Ir<sub>2</sub>RuW [Pmm2], uniaxially strained by +2% along [001] | GGA-PBEsol | d<sub>max</sub> from Ir to its first coordination shell 2.855 Å | avg. transverse strain ε<sub>T</sub> -0.451 %
WMoS4 [P-6m2], -1% biaxial strain in the (0001) plane | PBE+D3(BJ) | atomic volume 17.1 Å³/atom
InGa3Al2Sb6 [Cm], -2.4% uniaxial strain along [010] | HSE06@PBE | calculated bandgap energy 0.79 eV
SiC [P3m1] | PET-OMat-S (machine-learned potential) | ΔH<sub>f</sub> -0.06 eV atom⁻¹ [experiment: SiC (phase not stated): formation enthalpy = -65.3 kJ/mol (298 K)]
AlAs<sub>3</sub>B<sub>2</sub> [P-3m1], pressure: 4.5 GPa | LDA | average DOS within approximately ±0.4 eV of the Fermi level 0.338 states/eV per atom
La2PtCdGe2 [P-6m2] | GGA-PBEsol | unit-cell parameter a 4.423 Å | cell length c 8.362 Å | calculated density 8.563 g/cm³ | ⟨d<sub>NN</sub>⟩ 2.759 Å
TeMoO6 [P4/mmm], at 3 GPa | GGA-PBEsol | unit-cell parameter a 3.777 Å | cell length c 7.548 Å | calculated density 4.927 g/cm³ | ⟨d<sub>NN</sub>⟩ 1.882 Å | minimum first-shell distance around Mo 1.871 Å | d<sub>max</sub> from Mo to its first coordination shell 1.889 Å
ordered InGa0.5Al0.5Se3 [Cm] | GGA-PBEsol | atomic volume 27.6 Å³/atom
zinc-blende cadmium monosulfide | LDA | electron band mass 0.10 m_0 [experiment: CdS (phase not stated): electron mass = 0.21 m_e (weighted average over directions)]
AlAs<sub>2</sub>Ga<sub>2</sub>Sb [P3m1] | SevenNet-0 (machine-learned potential) | G<sub>H</sub> 22.22 GPa | modulus of elasticity (Hill average) 58.47 GPa | elastic constant C<sub>11</sub> 85.12 GPa | elastic constant C<sub>12</sub> 38.01 GPa | elastic constant C<sub>13</sub> 34.01 GPa | elastic constant C<sub>33</sub> 93.33 GPa
KLaTe<sub>2</sub> [R-3m], uniaxially strained by -1% along [1-100] | PBE0@PBE | calculated bandgap energy 2.78 eV
CdSnAs<sub>2</sub> (cadmium tin diarsenide) [P-4m2] | GGA-PBEsol | Debye temperature (elastic) 215.1 K [experiment: CdSnAs2 (I-42d): Debye temperature = 223 K (from elastic constants)]
AsIn<sub>3</sub>PSb [Imm2] | r²SCAN | Debye temperature (elastic) 241.8 K
Pb2ZrTiO6 [P4mm], -0.8% uniaxial strain along [100] | GGA-PBEsol | atomic volume 13.5 Å³/atom
ordered Ge<sub>0.8</sub>Si<sub>0.2</sub> [Imma], (010) biaxial strain, ε = -1.5% | GGA-PBEsol | ΔE vs. the undeformed cell 5.418 meV atom⁻¹ | avg. in-plane stress (+ = tension) -2.619 GPa
C<sub>5</sub>TaTi<sub>4</sub> [I4/mmm], (100) biaxial strain, ε = +0.8% | GFN1-xTB (tight binding) | avg. in-plane stress (+ = tension) 4.270 GPa